Simulation summary

We ran DFT (r2SCAN) on ZrTi5Rh6 (space group Cmmm) and found that its net moment is 0.17 μB per atom.
We ran DFT (r2SCAN) on W2Cr3Si (space group R-3m) and found that its net moment is 0.02 μB per atom.
We ran DFT (r2SCAN) on CuSn(SO4)2 (space group P-1) and found that its net moment is 0.00 μB per atom.
When HfTiCo2Ir2Zn2 (space group P-4m2) is calculated with DFT (r2SCAN), the net moment is 0.00 μB per atom.
We ran DFT (r2SCAN) on EuSc2O4 (space group Fd-3m) and found that its net moment is 0.00 μB per atom.
We ran DFT (r2SCAN) on La8CoNi2Rh (space group P2/m) and found that its net moment is 0.03 μB per atom.
We ran r2SCAN+U+rVV10 on RuVCl6 (space group P31m) and found that its net moment is 0.12 μB per atom.
When VZn2Ga (space group P4/mmm) is calculated with DFT (r2SCAN), the net moment is 0.00 μB per atom.
When Mn3I7Br (space group P3m1) is calculated with r2SCAN+U+rVV10, the net moment is 1.18 μB per atom.
We ran DFT (r2SCAN) on NpTi2O6 (space group C2/m) and found that its net moment is 0.00 μB per atom.
We ran DFT (r2SCAN) on Sc6MgZr (space group P4/mmm) and found that its net moment is 0.00 μB per atom.
When RbFeInCl6 (space group C2) is calculated with r2SCAN+U+rVV10, the net moment is 0.44 μB per atom.